bare monoclinic HfO2(001), ordered monolayer of the carboxylic acid C7HF5O2 (R-COOH → RCOO* + H*, R = pentafluorophenyl, H* on a surface anion)
functional: r2SCAN+rVV10 on rev-vdW-DF2 geometries
remark: this kind of calculation missed its lab check; at one density or more, includes a rearrangement of the surface; at one density or more, the reference surface relaxed to a lower form
surface coverage that minimizes the energy per molecule (out of 1.9, 2.53 and 3.79): 2.53 molecules/nm²

hydroxyl-terminated alpha-Al2O3(1-102) with 4.1 terminal and 4.1 bridging OH groups per square nanometer, C atom (bonded to 3 H and C) of intact adsorbed EtOH, coverage 0.82 per nm²
functional: PBEsol ΔSCF on r2SCAN+rVV10 geometries
C 1s BE (vs. E_vac of the adsorbate-free surface, one-point calibration to experiment): 290.27 eV

P at the Σ9 (114)[1-10] symmetric tilt grain boundary in bcc W, interstitial, 2.35 solute atoms per nm²
functional: LAK + Landauer transport
remark: the same calculation in r2SCAN missed its lab check on pure metals' clean boundaries; the functionals differ widely on the added resistance; may not be converged
added area-specific resistance vs. the undoped boundary: 0.37 fΩ m²
ASR (area-specific resistance): 1.92 fΩ m²
mean reflection coefficient for electrons: 59.5 %
areal Landauer conductance: 0.3104 ×10¹⁵ S/m²

Si-O bond cleavage of cluster Si(CF3)(OH)2-OSiH3 (modelling a low-k film or a silane monolayer) by aqueous F⁻, 3 further explicit waters, etchant at 1 mol/L, associative path
functional: ωB97M-V/SMD//B3LYP-D4
remark: this method missed its lab check
gas-phase electronic contribution to the activation free energy at 25 °C: 46.4 kJ/mol
continuum solvation component of the Gibbs free energy barrier at 25 °C: 37.6 kJ/mol
ZPE correction to the activation free energy at 25 °C: -4.7 kJ/mol
thermal enthalpy correction to ΔG‡ (excluding ZPE) at 25 °C: -3.9 kJ/mol
ΔG‡ − ΔH‡ at 25 °C (entropic term, −TΔS‡): 6.8 kJ/mol

reaction HCHO* → HCO* + H* on Ir(111) precovered with 1.9 hfac per nm², 1.61 nm² cell, hfac: hexafluoroacetylacetonate
functional: optB88-vdW//rev-vdW-DF2
remark: the same calculation in rev-vdW-DF2 missed its lab check on clean surfaces' barriers; the saddle is mainly another motion than the bond's breaking
ETS − EIS, with the adsorbed reactant as initial state: 0.31 eV
transition-state energy relative to the separately adsorbed products: 0.85 eV

pristine TiN(100) surface, reaction B2H6 → H* + B2H5* (dissociative adsorption), 1.16 nm² cell
functional: transition-state theory on r2SCAN+rVV10
remark: this method missed its lab check on barriers; a lower path may exist
log10 k_ads→TS (k in s⁻¹) at 300 °C: 0.5
log10 k_ads→TS (k in s⁻¹) at 400 °C: 2.4

the gas-phase oxidative addition Rh(acac) + H2S → RhH(acac)(SH), acac: acetylacetonate
functional: CCSD(T)//ωB97X-D3(BJ)
remark: the same calculation in ωB97M-V missed its lab check on activation energies; a ground state's spin is unsure; its basis overbinds saddles with such heavy atoms, so the barrier is probably too low
singlet TS enthalpy at 298 K with respect to the isolated reactants (step 2 of 2): -136.8 kJ/mol

oxygen vacancy near the interface between amorphous Al2O3 and ZnO(11-20), 5.3 Å into the amorphous Al2O3 from interface 1, at a site bonded to 3 Al
functional: HSE06
remark: one site in one model; one charge is only metastable; not converged with the cell's size; this method missed its lab check
+1/0 CTL relative to the ZnO VBM: 2.66 eV
trap depth below the ZnO conduction band edge, +1/0 transition: -0.14 eV
defect level (+1/0) above EV of a-Al2O3: 2.74 eV
(+1/0) charge transition level below the CBM of amorphous Al2O3: 2.70 eV

cubic GaAs (#216), B_Ga substitutional defect at a 90° Shockley partial with As core, Burgers vector 1/6⟨112⟩, line along ⟨110⟩, glide plane (111), core structure: glide set, with the double-period reconstruction, one defect per 16.0 Å of line
functional: r²SCAN
remark: this method missed its lab check in Si
binding energy to the dislocation (positive = attractive) at a Fermi level 0.2 eV above the VBM: 0.41 eV
binding energy to the dislocation (positive = attractive) at a Fermi level 0.82 eV above the VBM: 0.92 eV

amorphous SiO2 with 4.1 OH per nm², band of the C-H stretch of CH bonded to two C and Hf (5 modes per cell) at the reacting site before the step O-H* + (O)2Hf(C5H5)(NMe2)* → (O)3Hf(C5H5)* + HNMe2 (earlier: HfCp(NMe2)3 binds at O-H and loses NMe2 as HNMe2, then the grafted group loses NMe2 as HNMe2 to another O-H), 1.5 nm² cell
functional: PBEsol
remark: one small patch, and a learned potential made the glass
mean length of the bonds involved in the stretch: 1.092 Å

the gas-phase dissociative electron attachment e⁻ + Mn(CF3)(CO)4 → Mn(CF3)(CO)3⁻ + CO
functional: r2SCAN-D4//ωB97X-D3(BJ)
remark: not checked against measurements; the double hybrid and the other functionals disagree
minimum energy thermochemically required for the reaction at 0 K: -0.77 eV

RhAl (Pm-3m), in tension along [110], other stresses relaxed
functional: r²SCAN
true stress at 1% tensile strain: 3.02 GPa
true stress at 2.5% tensile strain: 7.29 GPa
true stress at 5% tensile strain: 13.7 GPa
true stress at 7.5% tensile strain: 19.0 GPa

GaAlAs2 (P-4m2) containing 1.4×10²¹ Zn atoms/cm³ in place of 12.5% of the Al atoms, ordered alloy, periodic array of neutral dopants, at the undoped r2SCAN lattice, no spin-orbit coupling
functional: r²SCAN
remark: not checked against measurements
valence band maximum relative to the Fermi level: 0.262 eV
depth of EF below the CB edge: 1.626 eV

Cl-doped 2H-MoSe2 (P63/mmc) with 1.56% of Se sites substituted (5.0×10²⁰ cm⁻³), bulk layered crystal, periodic array of neutral dopants, at the undoped r2SCAN+rVV10 lattice, site symmetry 3m, no spin-orbit coupling
functional: LAK on r2SCAN+rVV10 geometries
remark: the same calculation in HSE06 missed its lab check; another form is close in energy, and other methods may prefer it
m*e,opt of the undoped host in the RBA at matched carrier density: 0.668 m_e
bare plasma frequency ωp of the pristine host under rigid-band n-type doping to the same carrier density: 1.02 eV

Ga2O3 in the amorphous state, O atom (neighbours Ga at 1.75 Å (which has 4 O), Ga at 1.82 Å (3 O); 2.9 Å from the defect) at an O vacancy holding one H (charge -1; as H on metal; the missing O was bonded to 3 Ga; nearest metals Ga at 1.9 Å, Ga at 1.9 Å, Ga at 2.0 Å, Ga at 2.6 Å and Ga at 3.2 Å)
functional: r²SCAN
remark: such values missed their lab check; a learned potential made the glass; metals trap two of the electrons; the sign means little, as η is near 1
¹⁷O NMR quadrupolar coupling parameter C_Q: -5.05 MHz
quadrupole asymmetry parameter η: 0.97

product complex of the gas-phase ligand exchange Mo(CH2CHCH2)Cp(CO)2 + SiH2I2 → MoCpI(CO)2 + SiH2ICH2CHCH2, singlet
functional: PW6B95-D3(BJ)//ωB97X-D3(BJ)
remark: not checked against measurements
enthalpy change from the free reactants at 298 K: -20.8 kJ/mol

h-BN (#194), B–C defect pair (BN–CN), at the measured lattice, charge +1, atom: C with 4 B at 1.47 to 1.71 Å, part of the defect
functional: r²SCAN
C Bader charge q (ground state): -2.27 e

Co(CH2CHCH2)(CO)3(ads) → Co(CH2CHCH2)(CO)2(ads) + CO(ads) on the Si-terminated (111) surface of CoSi2 at a N(CH3)2 precoverage of 2.7 nm⁻², 1.49 nm² cell
functional: harmonic transition-state theory on r2SCAN+rVV10//rev-vdW-DF2
remark: the same calculation in rev-vdW-DF2 missed its lab check on clean surfaces' barriers; the path may rise further; only an estimate, as no saddle converged; may be too fast, as any rise to the separated fragments isn't counted
log10 of the rate constant of the forward reaction in s⁻¹ at 200 °C: 7.8
log10 of the rate constant of the forward reaction in s⁻¹ at 300 °C: 8.3
log10 of the rate constant of the forward reaction in s⁻¹ at 400 °C: 8.7

HfZrO4 (Pc), Al on Zr's site next to a vacancy of O, polar orthorhombic phase, Hf and Zr in alternate (001) planes, charge 0, spin 1/2, on the O site with 2 Hf and 2 Zr at a mean 2.19 Å, about C1 symmetry, nucleus: O with 2 Hf at 2.14 to 2.23 Å and 2 Zr at 2.16 to 2.24 Å, 2.24 Å from the atom with the most spin
functional: DD-PBE0 on HSE06 geometries
¹⁷O isotropic hyperfine coupling constant: -8.10 MHz
uniaxial hyperfine constant b of the oxygen-17 nucleus (A∥ = a + 2b): -3.50 MHz
¹⁷O quadrupolar coupling constant CQ: -1.28 MHz
net unpaired spin inside the atomic Voronoi polyhedron: 0.055 electrons

rock-salt Zn0.67Mg0.33O with 8.33% Al substitution and 4.17% compensating cation vacancies (both per cation site), stress-free, one quasi-random Zn26Mg16Al4O48 cell
functional: PBEsol
remark: not checked against measurements
cell length a: 4.222 Å

gaseous InMe(NH2)2, name: diamido(methyl)indium
functional: G0W0@ωB97X-D3(BJ)//ωB97X-D3(BJ)
IE of occupied level 1, numbered from the top with degenerate levels merged: 8.8 eV

hexagonal SiC (#186), interstitial O at the core of the basal 30° Shockley partial dislocation with C core atoms, 4H polytype, Burgers vector 1/3⟨1-100⟩, line along ⟨11-20⟩, glide plane (0001), core structure: glide set, with its core atoms paired along the line, one defect per 12.3 Å of line
functional: HSE06 on r2SCAN geometries
remark: the same calculation in r2SCAN missed its lab check in Si; the core shifts or is rebuilt, so it depends on the defects' spacing
binding energy to the dislocation (positive = attractive) at a Fermi level 0.46 eV above the VBM: 4.26 eV
binding energy to the dislocation (positive = attractive) at a Fermi level 2.39 eV above the VBM: 3.34 eV

exchange reaction CoCl2(g) + Zn(C2H5)2(g) → Co(C2H5)Cl(g) + Zn(C2H5)Cl(g)
functional: CCSD(T)//ωB97X-D3(BJ)
remark: not checked against measurements
ΔHr(T = 298 K): 5.6 kJ/mol

As-doped Σ3 (112)[1-10] symmetric tilt grain boundary in bcc Mo, one solute atom per 0.73 nm²
functional: PBEsol
remark: the same calculation in r2SCAN missed its lab check
segregation energy at the most stable site, relative to a substitutional site in bulk Mo (negative = favorable segregation): -0.34 eV